1. InBi (P4/nmm): optB88-vdW calculated band gap 0.00 eV
2. TiCuRbN₂ (P-4m2, No. 115), uniaxial [001] strain of +1.5%: PBEsol volume 16.5 Å³ per atom
3. ZrBi₂PbO₆ (R32, No. 155), under 6 GPa: PBE mean electron mass 3.19 electron masses
4. SnGe₂S₃ (Cm, No. 8): r2SCAN hole mass (harmonic mean over directions) 0.454 m_e
5. HgPBr (Cm, No. 8), +1.5% biaxial strain in (001), no Poisson relaxation: LDA density of states within about 0.2 eV of the Fermi level 0.129 states/eV per atom, energy relative to the unstrained cell 5.098 meV/atom, mean in-plane stress, positive in tension 2.177 GPa
6. PdPtSi (P6₃/mmc, No. 194): PBE energy of formation -0.39 eV per atom
7. infinite-layer SrFeO2 (P4/mmm), no spin: HSE03 calculated band gap 0.00 eV
8. Co2AgAl (P-6m2): WC volume 12.8 Å³ per atom
9. GeSb₂S₄ (R3m, No. 160): rVV10 bulk modulus 40 GPa
10. SnRuPb₂O₆ (P4/mmm, No. 123): PBE density 9.076 g/cm³, mean distance to the nearest neighbour 2.179 Å, lattice constant a 4.023 Å, lattice constant c 8.255 Å, mean distance from the Ru site to its 6 nearest neighbours 2.015 Å
11. Ga4Se3S (P3m1): PBE+D3(BJ) density 4.781 g/cm³, mean distance to the nearest neighbour 2.435 Å, lattice constant a 3.726 Å, lattice constant c 15.83 Å, mean distance from the Ga site to its 4 nearest neighbours 2.443 Å
12. AlInScN₃ (Cm, No. 8): PET-MAD-S 1.6+D3(BJ) (machine-learned potential) lowest optical phonon at the zone centre (negative if imaginary) 40.18 cm⁻¹
13. ordered HgS₀.₅Se₀.₅ (P3m1, No. 156), +1.2% equibiaxial strain in (0001): PBE+D3(BJ) volume 28.3 Å³ per atom
14. ordered Sc₀.₅Ga₀.₅N (P3m1, No. 156), +4.5% equibiaxial strain in (11-20): GW (G0W0@PBE) calculated band gap 2.65 eV
15. Li2CoSi2O6 (C2/c): PBE+U energy of formation -2.68 eV per atom
16. Mg3Zn2Cd3S8 (Pm): PET-OMat-S (machine-learned potential) energy of formation -0.97 eV per atom